First-principles data

* hexagonal HfB$_{2}$ (hafnium diboride) (P6/mmm), vacancy-mediated Pt diffusion, on Hf's site, paired with a vacancy of Hf: optB86b-vdW on r2SCAN geometries (remark: not checked against measurements; may not be converged with the cell's size) solute-vacancy binding energy (positive if they attract) 0.50 eV
* reconstructed clean C54-TiSi$_{2}$(001) after adsorption of 11.5 I per nm², reaction 1/2 I2(g) → I(surface), 1.57 nm² cell: rev-vdW-DF2//r2SCAN+rVV10 (remark: not checked against measurements; a rebuilt layer, which a real surface needn't reach) mean reaction energy (from zero up to this coverage) -1.20 eV, mean reaction energy (from 7.7 per nm² up to this coverage) -0.50 eV
* orthorhombic Mo$_{2}$C (dimolybdenum carbide) (Pbcn), vacancy-mediated Au diffusion, on Mo's site, paired with a vacancy of Mo, axes a < c < b: RPBE on r2SCAN geometries (remark: the same calculation in r2SCAN missed its lab check) activation energy of diffusion at a fixed vacancy concentration 2.33 eV
* amorphous phase of Sc$_{2}$O$_{3}$, one Ar atom, at one cell's lowest site, centred 2.06 Å from the nearest atom of the undisturbed glass, closest contact Ar to O 2.53 Å, at rest: r2SCAN+rVV10 (remark: a learned potential made the glass; bonds of the glass change) harmonic wavenumber of the guest with the glass held still (highest mode) 290 cm-1, harmonic wavenumber of the guest with the glass held still (2nd highest mode) 160 cm-1, harmonic wavenumber of the guest with the glass held still (3rd highest mode) 110 cm-1